| Compound | Case | Functional | Remark | Core-level Hf 4f7/2 binding-energy shift (relative to the substrate's own line) [eV] |
|---|---|---|---|---|
| fluorinated (-111) facet of m-HfO2 (θ_F = 18.3 nm⁻²) | surface Hf atom (bonded to 7 O and F; 5.5 Å below the adsorbate-free surface's top heavy atom) beside intact adsorbed HfI4, adsorbate coverage of 0.76 per nm² | HSE06 ΔSCF on r²SCAN+rVV10 geometries | its lab check passed, but had no case like this; the surface is metastable, as it has a lower form; at best metastable, as a reacted form is lower; a bond of the surface opens; less sure for a transition metal in a compound | -0.05 |